{"formula": "GaAlTeS2", "sg": "Cmc21, #36", "xc": "HSE06+D3(BJ)", "remark": "doubtful: the cell and its end members may not have kept one structure", "energy relative to the composition-weighted average of GaAlS3 and GaAlTe3 in their Cmc21 forms [meV/atom]": 66.43}